Simulation summary

With r2SCAN+D3(BJ)-ATM, we obtain for a substitutional C impurity at the N site (site 6 of 7) in monoclinic indium gallium nitride (In4Ga3N7) (space group No. 8) (1 in every 21 substituted) a substitution energy of 3.21 eV.